DFT results

an extra Ir atom in amorphous GeSe (charge 0, mean over cells' lowest sites) was studied in r2SCAN+rVV10 on r2SCAN geometries (remark: not checked against measurements; a learned potential made the glass; charge or spin leaves the guest in some cells; an electronic state is unsure), where its insertion energy relative to bulk Ir equals -0.63 eV and its solution energy referenced to the isolated Ir atom equals -8.20 eV.
An Ag atom occupying a Si lattice site in NbSi<sub>2</sub> in P6<sub>2</sub>22, hexagonal (rich limits from the elemental reference phases or the onset of spontaneous vacancy formation, neglecting secondary compound phases) was studied in r2SCAN meta-GGA (remark: not checked against measurements), where its solution energy of Ag under Nb-rich conditions, relative to bulk Ag equals 1.45 eV and its solution energy of Ag under Si-rich conditions, relative to bulk Ag equals 2.25 eV.
an Co atom dissolved interstitially in amorphous ZrSiO<sub>4</sub> (charge -1, Fermi level at the gap centre, ⟨lowest-energy site⟩ averaged over the simulation cells) was studied in r2SCAN meta-GGA (remark: not checked against measurements; a learned potential made the glass), where its insertion energy relative to bulk Co equals 3.86 eV and its solution energy referenced to the isolated Co atom equals -0.77 eV.
Within r2SCAN meta-GGA, an Co atom dissolved interstitially in amorphous TiSi<sub>2</sub>O<sub>6</sub> (charge +1, Fermi level at the gap centre, ⟨lowest-energy site⟩ averaged over the simulation cells) (remark: not checked against measurements; a learned potential made the glass; charge or spin leaves the guest in some cells; the glass settled further in some cells) is found to have an insertion energy relative to bulk Co of 0.55 eV and a solution energy referenced to the isolated Co atom of -4.08 eV.
Interstitial O in Nb2N in P-31m (most stable site, O next to 6 Nb and 2 N, O taken from H2O with release of H2) was studied in RPBE on rescaled r2SCAN geometries (remark: not checked against measurements), where its E<sub>sol</sub> (no ZPE) equals 0.50 eV and its heat of solution with the ZPE correction calculated in r2SCAN equals 0.29 eV.
Zr on Al's site in OsAl in Pm-3m (rich limits set by the pure elements or spontaneous vacancies, ignoring other compounds) was studied in optB86b-vdW on r2SCAN geometries (remark: not checked against measurements), where its solution energy of Zr under Os-rich conditions, relative to bulk Zr equals -0.92 eV and its solution energy of Zr under Al-rich conditions, relative to bulk Zr equals -0.18 eV.
Cl trapped at a vacancy of Si in TaSi2 in P6222 (Cl next to 5 Ta and 7 Si, including the vacancy's formation, Cl taken from HCl with release of H2, removed Si referred to the pure element) was studied in RPBE on rescaled r2SCAN geometries (remark: not checked against measurements), where its E<sub>sol</sub> (no ZPE) equals 4.07 eV and its heat of solution with the ZPE correction calculated in r2SCAN equals 4.07 eV.
Within RPBE on r2SCAN geometries, In on Nb's site in NbB2 in P6/mmm (remark: not checked against measurements) is found to have an In impurity formation energy, referenced to bulk In and bulk Nb of 5.48 eV.
Within PBEsol on rescaled r2SCAN geometries, B at an interstitial site in PtAl<sub>2</sub> in Fm-3m, cubic (most stable site, B takes a site of Pt and pushes that atom out, B next to 8 Al, host Pt displaced off the lattice sites, B taken from α-rhombohedral B) (remark: not checked against measurements; the lowest interstitial has a host atom off its site, which may take a high barrier to reach; in the undisturbed crystal it would dissolve less, bind to vacancies much more strongly and perhaps move faster) is found to have an E<sub>sol</sub> (no ZPE) of 1.28 eV.
Within PBEsol on r2SCAN geometries, a Ca atom occupying a Mo lattice site in MoC in P-6m2, hexagonal (rich limits from the elemental reference phases or the onset of spontaneous vacancy formation, neglecting secondary compound phases) (remark: not checked against measurements) is found to have a solution energy of Ca under Mo-rich conditions, relative to bulk Ca of 5.29 eV and a solution energy of Ca under C-rich conditions, relative to bulk Ca of 4.84 eV.
Within optB86b-vdW on r2SCAN geometries, interstitial Ni in W2N in I41/amd (remark: not checked against measurements; the host's order may not be its lowest; a lower, disordered structure isn't counted) is found to have a heat of solution of Ni from bulk nickel of 2.84 eV.
Au on Zr's site in ZrSi2 in Cmcm (rich limits set by the pure elements or spontaneous vacancies, ignoring other compounds) was studied in optB86b-vdW on r2SCAN geometries (remark: not checked against measurements), where its solution energy of Au under Zr-rich conditions, relative to bulk Au equals 3.96 eV and its solution energy of Au under Si-rich conditions, relative to bulk Au equals 1.95 eV.
Cr at an interstitial site in ZrB<sub>2</sub> in P6/mmm, hexagonal was studied in optB86b-vdW on r2SCAN geometries (remark: not checked against measurements; may not be converged with the cell's size; it pushes an atom of B off its site), where its heat of solution of Cr from bulk chromium equals 9.26 eV.
Within RPBE on r2SCAN geometries, a Sb atom occupying a Ta lattice site in Ta<sub>2</sub>C in P-3m1, trigonal (rich limits from the elemental reference phases or the onset of spontaneous vacancy formation, neglecting secondary compound phases) (remark: not checked against measurements) is found to have a solution energy of Sb under Ta-rich conditions, relative to bulk Sb of 4.01 eV and a solution energy of Sb under C-rich conditions, relative to bulk Sb of 3.01 eV.
Within RPBE on r2SCAN geometries, interstitial Ir in V2AlC in P63/mmc (remark: not checked against measurements) is found to have a heat of solution of Ir from bulk iridium of 2.17 eV.
Within PBEsol on rescaled r2SCAN geometries, F bound to the Ti vacancy in Ti<sub>2</sub>AlN in P6<sub>3</sub>/mmc, hexagonal (F with 1 Al and 2 Ti neighbors, including Ti vacancy formation, chemical potentials from gaseous F<sub>2</sub> for F and the pure element for Ti) (remark: not checked against measurements) is found to have an E<sub>sol</sub> (no ZPE) of 0.47 eV and a heat of solution with the ZPE correction calculated in r2SCAN of 0.50 eV.
Within r2SCAN meta-GGA, interstitial P in Ti2AlC in P63/mmc (most stable site, P next to 3 Al and 6 Ti, P taken from PH3 with release of H2) (remark: not checked against measurements) is found to have an E<sub>sol</sub> (no ZPE) of -0.45 eV and a solution energy E<sub>sol</sub> including zero-point energy of -0.64 eV.
Within RPBE on r2SCAN geometries, an extra Nb atom in amorphous Ta4N (relaxed from the largest voids, mean over sites) (remark: not checked against measurements; a learned potential made the glass) is found to have an insertion energy relative to bulk Nb of 0.14 eV.
Mn on Ru's site in RuTi in Pm-3m (rich limits set by the pure elements or spontaneous vacancies, ignoring other compounds) was studied in PBEsol on r2SCAN geometries (remark: not checked against measurements), where its solution energy of Mn under Ru-rich conditions, relative to bulk Mn equals 0.64 eV and its solution energy of Mn under Ti-rich conditions, relative to bulk Mn equals -0.87 eV.
Within RPBE on r2SCAN geometries, a Bi atom occupying a Ti lattice site in TiAl<sub>3</sub> in I4/mmm, tetragonal (rich limits from the elemental reference phases or the onset of spontaneous vacancy formation, neglecting secondary compound phases) (remark: not checked against measurements) is found to have a solution energy of Bi under Ti-rich conditions, relative to bulk Bi of 3.87 eV and a solution energy of Bi under Al-rich conditions, relative to bulk Bi of 2.32 eV.
Within r2SCAN on r2SCAN+rVV10 geometries, one HF molecule in vitreous GeSe<sub>2</sub> (guest in the most stable position of one cell, its centre 2.86 Å from the nearest atom of the empty glass, nearest guest–host pair H–Se at 2.14 Å) (remark: not checked against measurements; a learned potential made the glass) is found to have a ΔE<sub>sol</sub> (free gas → dissolved state, negative if exothermic) of -0.47 eV.
Within RPBE on r2SCAN geometries, a Hf atom occupying a Ti lattice site in TiB<sub>2</sub> in P6/mmm, hexagonal (rich limits from the elemental reference phases or the onset of spontaneous vacancy formation, neglecting secondary compound phases) (remark: not checked against measurements; may not be converged with the cell's size) is found to have a solution energy of Hf under Ti-rich conditions, relative to bulk Hf of 0.50 eV and a solution energy of Hf under B-rich conditions, relative to bulk Hf of -2.61 eV.
Within r2SCAN+rVV10 on r2SCAN geometries, an Zn atom dissolved interstitially in amorphous Na<sub>2</sub>Si<sub>2</sub>O<sub>5</sub> (q = 0, ensemble mean over amorphous models, lowest-energy site in each) (remark: not checked against measurements; a learned potential made the glass) is found to have an insertion energy relative to bulk Zn of 1.36 eV and a solution energy referenced to the isolated Zn atom of -0.32 eV.
Ar bound to the Ti vacancy in Ti<sub>2</sub>N in P4<sub>2</sub>/mnm, tetragonal (Ar coordinated by 4 N and 5 Ti, vacancy formation energy included, Ar referenced to Ar gas and removed Ti to elemental Ti) was studied in PBEsol on rescaled r2SCAN geometries (remark: not checked against measurements), where its E<sub>sol</sub> (no ZPE) equals 8.08 eV and its heat of solution with the ZPE correction calculated in r2SCAN equals 8.12 eV.
Interstitial Mo in HfC in Fm-3m was studied in RPBE on r2SCAN geometries (remark: not checked against measurements), where its heat of solution of Mo from bulk molybdenum equals 9.38 eV.
Within r2SCAN meta-GGA, Au on Al's site in RhAl in Pm-3m (remark: not checked against measurements) is found to have an Au impurity formation energy, referenced to bulk Au and bulk Al of 2.58 eV.
O trapped at a vacancy of Ta in Ta5N6 in P63/mcm (the lowest of the inequivalent Ta sites, O next to 2 Ta and 4 N, including the vacancy's formation, O taken from O2 gas, removed Ta referred to the pure element) was studied in RPBE on rescaled r2SCAN geometries (remark: not checked against measurements; the real crystal is probably full of vacancies, unlike this ideal one; a site further from the vacancy may bind it more), where its E<sub>sol</sub> (no ZPE) equals 0.99 eV and its heat of solution with the ZPE correction calculated in r2SCAN equals 1.05 eV.
an extra Co atom in amorphous Sc2O3 (charge 0, mean over cells' lowest sites) was studied in r2SCAN meta-GGA (remark: not checked against measurements; a learned potential made the glass), where its insertion energy relative to bulk Co equals 2.20 eV and its solution energy referenced to the isolated Co atom equals -2.42 eV.
F trapped at a vacancy of Si in Ti5Si3 in P63/mcm (F next to 3 Ti, including the vacancy's formation, F taken from F2 gas, removed Si referred to the pure element) was studied in r2SCAN meta-GGA (remark: not checked against measurements), where its E<sub>sol</sub> (no ZPE) equals -0.32 eV and its solution energy E<sub>sol</sub> including zero-point energy equals -0.31 eV.
S trapped at a vacancy of Mo in MoN in Pnma (S next to 5 Mo and 4 N, host N displaced off the lattice sites, including the vacancy's formation, S taken from H2S with release of H2, removed Mo referred to the pure element) was studied in PBEsol on rescaled r2SCAN geometries (remark: not checked against measurements; the defect's cell may have distorted, which slightly raises its energy), where its E<sub>sol</sub> (no ZPE) equals 4.35 eV and its heat of solution with the ZPE correction calculated in r2SCAN equals 4.29 eV.
Within r2SCAN meta-GGA, Mn on Al's site in ScAl in Pm-3m (remark: not checked against measurements) is found to have a Mn impurity formation energy, referenced to bulk Mn and bulk Al of 0.66 eV.
A Pd atom occupying a N lattice site in Mo<sub>2</sub>N in I4<sub>1</sub>/amd, tetragonal was studied in RPBE on r2SCAN geometries (remark: not checked against measurements; the host's order may not be its lowest; the perfect host can distort, which makes this less sure), where its heat of solution of palladium (references: bulk Pd, N<sub>2</sub>) equals 5.22 eV.